According to PBE, Zr₄PtPd₃Si₂Ge₂ (Pm) has an avg. distance from Si to its 9 NNs of 2.685 Å and an avg. distance from Ge to its 9 NNs of 2.724 Å.
According to r²SCAN, Pd3Pt2NiSi3 (Pm) has an avg. distance from Si to its 9 NNs of 2.523 Å.
According to PBEsol, Au₄PbSiP₄ (Amm2) has an avg. distance from Si to its 9 NNs of 3.010 Å.
At the PBEsol level, VPd₃Ni₂SiGe₂ (Pm) shows an avg. distance from Si to its 9 NNs of 2.465 Å and an avg. distance from Ge to its 9 NNs of 2.532 Å.